Calculated properties

Bi2SSeTe [R3m], sheet, 2 layers by HSE06@PBE (remark: doubtful) -> ionization energy 5.95 eV